MgSc2GeO6 [P21/c] | rigid-ion Morse (force field) (remark: without LO-TO splitting) | top optical phonon: 843 cm⁻¹